First-principles data

HfNbO4 (I41md) by r²SCAN shifted to the HSE06 gap => n_⊥c (λ = 589 nm) 2.21, refractive index n_c at 589 nm 2.43
Co2AuAl3 (P4/mmm) by r2SCAN => mean atomic volume 13.0 Å3/atom
Ba4LaBi3O12 (Im-3m) by HSE06 => theoretical band gap with SOC 0.00 eV
kappa-phase Zr9Mo4Ni by r2SCAN => average QTAIM atomic volume of Zr 18.7 Å3, average QTAIM atomic volume of Mo 22.9 Å3, average QTAIM atomic volume of Ni 22.6 Å3